| Compound | Case | Theory | Remark | Average magnesium Born charge along a [e] | avg. Mg Born effective charge (BEC, bb component) [e] | Average Born effective charge of Mg along the c axis [e] | Average scandium Born charge along a [e] | avg. Sc Born effective charge (BEC, bb component) [e] | Average Born effective charge of Sc along the c axis [e] |
|---|---|---|---|---|---|---|---|---|---|
| B1 MgO in which 1 Mg atoms are replaced by Sc and 1 O atoms by N, in 16 formula units | most favorable arrangement found, cell and ions relaxed, space group I4mm, referred to pseudo-cubic axes a ≤ b ≤ c | PBEsol on r2SCAN+rVV10 geometries | not checked against measurements | 1.99 | 1.99 | 1.98 | 3.16 | 3.16 | 3.70 |